Simulation summary

Task: estimate the PBEsol on HSE06 geometries result for interstitial H (charge -1; 4.5 Å into the Al0.25Ga0.75N from the interface at the N face (000-1) of Al0.25Ga0.75N; nearest its centre are H at 0.0 Å, Al at 1.7 Å and Al at 1.8 Å) in a stack of slab of Al0.25Ga0.75N with SiO2-covered polar faces (remark: atoms' shifts narrowly missed their lab check; one small model of the interface).
Answer: initial-state Al 2p binding-energy shift caused by the defect (one atom 1.7 Å from the defect's centre) -0.61 eV, initial-state Al 2p binding-energy shift caused by the defect (one atom 1.8 Å from the defect's centre) -0.56 eV, initial-state Ga 2p binding-energy shift caused by the defect (one atom 1.9 Å from the defect's centre) -0.67 eV, initial-state N 1s binding-energy shift caused by the defect (one atom 2.3 Å from the defect's centre, the 4th highest in value of 4 sorts there) -0.84 eV, initial-state N 1s binding-energy shift caused by the defect (one atom 2.3 Å from the defect's centre, the 3rd highest in value of 4 sorts there) -0.70 eV and initial-state N 1s binding-energy shift caused by the defect (mean over 2 atoms 2.3 Å from the defect's centre, the 2nd highest in value of 4 sorts there) -0.52 eV